## FeMoO4Cl in P4/nmm
r2SCAN+U+rVV10 results
E_form: -1.7 eV atom⁻¹

## IrCuB in Fdd2, orthorhombic
r2SCAN results
magnetic moment: 0.0 μB per atom

## Cu3Mo2O9(102) surface in Pnma, orthorhombic
r2SCAN results
remark: may be polar
γ_surf: 0.4 J/m²

## SrPt3O6 in C2/m, monoclinic
HSE06 results
calculated direct gap Eg^dir: 1.84 eV